The initial uptake of PH3 with no inhibitor on Si0.5Ge0.5(100)-(2×1), with one H on each dimer atom versus amorphous SiO2 with 4.1 OH per nm² (precursor gas at 10 Pa) was studied in transition-state theory on rev-vdW-DF2//r²SCAN+rVV10 (no better than guessing on published processes) (remark: this method missed its lab check on sticking probabilities; first steps on ideal surfaces, not a film's selectivity; one patch of a glass that a learned potential made; the limits are for a further step that takes 1 s or no time; the slab has a lower form; this approach missed its lab check on selectivity), where its common logarithm of the uptake rate on H-terminated SiGe normalized to that on SiO2 (lower limit, 400 °C) equals 2.7, its common logarithm of the uptake rate on H-terminated SiGe normalized to that on SiO2 (lower limit, 500 °C) equals 1.0, its common logarithm of the uptake rate on H-terminated SiGe normalized to that on SiO2 (lower limit, 600 °C) equals 0.9, its upper bound on the base-10 logarithm of the ratio of the uptake rate on hydrogen-passivated SiGe to that on SiO2 at 400 °C equals 7.9, its upper bound on the base-10 logarithm of the ratio of the uptake rate on hydrogen-passivated SiGe to that on SiO2 at 500 °C equals 6.9 and its upper bound on the base-10 logarithm of the ratio of the uptake rate on hydrogen-passivated SiGe to that on SiO2 at 600 °C equals 6.2.